compound; symmetry; functional; refractive index at long wavelengths; electronic permittivity; refractive index at 589 nm; birefringence at long wavelengths; birefringence at 589 nm; Abbe number
rubidium thallium lead chloride (Rb3Tl3PbCl8); R-3m; r2SCAN+rVV10 shifted to the HSE06 gap; 1.78; 3.18; 1.83; 0.011; 0.013; 26